According to HSEsol, Pd replacing Zn (PdZn) in wurtzite ZnO (most stable geometry for each charge state) (remark: not checked against measurements) has a P_min (q = +1, E_F at VBM), lowest principal value of the elastic dipole tensor P_ij (P > 0 for expansion) of 5.5 eV, a middle of the three eigenvalues of the elastic dipole P, charge state q = +1, Fermi level pinned at the VBM, P > 0 for expansion of 7.0 eV and a maximum principal elastic dipole, charge +1, E_F − E_VBM = 0 (positive for expansion) of 7.0 eV.

According to PBEsol on HSE06 geometries, a Sb–Au defect pair (SbSi–AuSi) in diamond cubic Si (charge +1, spin 1/2, about Cs symmetry, nucleus: Si with 4 Si at 2.34 to 2.36 Å, 3.75 Å from the atom with the most spin) (remark: the ground state is unsure; the isotropic part lacks core polarization) has an isotropic hyperfine constant a(²⁹Si) of -13.1 MHz and a silicon-29 dipolar hyperfine coupling constant (A∥ − A_iso)/2 of -3.74 MHz.

According to HSE06, Ru replacing In (RuIn) in cubic In2O3 (charge +1, spin 1, on the In site with 6 O at a mean 2.18 Å, about Ci symmetry, nucleus: O with 1 Ru at 2.05 Å and 3 In at 2.19 to 2.25 Å, 2.05 Å from the atom with the most spin, mean of 2 alike) has a smallest-magnitude principal value of the ¹⁷O hyperfine tensor of 1.24 MHz, a ¹⁷O A-tensor eigenvalue of intermediate magnitude of 3.99 MHz, a principal component of A(¹⁷O) with the largest absolute value of -5.56 MHz and a core-polarisation term of the isotropic ¹⁷O HFCC of 0.55 MHz.

At the HSE06 (partly with r²SCAN force constants) + T-matrix and Boltzmann transport level, the As interstitial (As_i) in wurtzite BeO [P63mc] (1E20 defects/cc, defect charge +3, free-carrier scattering off) (remark: the same calculation in r2SCAN missed its lab check on dopants that give free carriers; the defect's scattering is probably a little low) shows an average inverse phonon lifetime due to defects at 3 THz of 15 ns⁻¹, an average inverse phonon lifetime due to defects at 4 THz of 210 ns⁻¹, an average inverse phonon lifetime due to defects at 6 THz of 240 ns⁻¹, an average inverse phonon lifetime due to defects at 8 THz of 250 ns⁻¹, an average inverse phonon lifetime due to defects at 12 THz of 260 ns⁻¹ and an average inverse phonon lifetime due to defects at 16 THz of 310 ns⁻¹.

According to r2SCAN, LiF [Fm-3m] ([111] tensile deformation with full transverse and shear relaxation) has a σ_true at 1% tensile strain of 1.70 GPa, a σ_true at 2.5% tensile strain of 4.03 GPa, a σ_true at 5% tensile strain of 7.78 GPa, a σ_true at 7.5% tensile strain of 11.5 GPa, a σ_true at 10% tensile strain of 14.9 GPa and a σ_true at 12.5% tensile strain of 17.9 GPa.

According to HSE06, V_O + H near the interface of a-Al2O3 on bixbyite In2O3(001) (at a depth of 5.2 Å in amorphous Al2O3 from interface 1) (remark: one site in one model; the defect moves or rebonds away from this site; a lower structure may be missing; the passivant doesn't stay bonded at the defect; includes a wider rearrangement of the stack; not checked against measurements) has a binding energy (positive if bound) relative to interstitial H 4.9 Å into the amorphous Al2O3 (Fermi level at the VBM of bixbyite In2O3) of 0.54 eV and a binding energy (positive if bound) relative to interstitial H 4.9 Å into the amorphous Al2O3 (Fermi level at the CBM of bixbyite In2O3) of 0.54 eV.

According to PBEsol, the band of the rock of CH3 bonded to N (mixed with the antisymmetric N-C stretch of CH3 bonded to N; the 4th highest in wavenumber of 4 such; one mode per cell) at the reacting site after the step SiMe3(NMe2) → SiMe3* + NMe2* on bare Mo(110) surface (cell covering 1.1 square nanometres) (remark: not checked against measurements; the product may have lower forms) has an infrared intensity I_⊥ (per cell, field perpendicular to the surface plane) of 0.0 km/mol.

According to r2SCAN, a vacancy–Ga defect pair (VN–GaAl) in wurtzite AlN [P63mc] (charge +3, atom: N with 1 Ga at 1.86 Å and 3 Al at 1.89 to 1.93 Å, 1.9 Å from the defect) has a ground-state q_Bader(N) of -2.12 e and a N Bader charge variation ΔQ with respect to the perfect lattice of 0.29 e.